Simulation summary

Compound & Symmetry & Case & Method & Result \\
\hline
PdNi$_3$In$_2$ & P$\bar{6}$m2, #187 & - & PBE & average DOS within approximately ±0.2 eV of the Fermi level 0.848 states/eV per atom \\
CsRbSr$_2$I$_6$ & P4/mmm, #123 & at 4 gigapascals & SevenNet-l3i5 (machine-learned potential) & volume per atom 45 Å^3/atom \\
InSbPAs & Pmm2, #25 & +1.5% equibiaxial strain in (010) & PET-OMAD-S (machine-learned potential) & volume per atom 23 Å^3/atom \\
Hf2CN & R-3m & -2% biaxial strain in the (0001) plane & PBE & average DOS within approximately ±0.2 eV of the Fermi level 0.218 states/eV per atom; average Fermi velocity 9.158 10⁵ m/s \\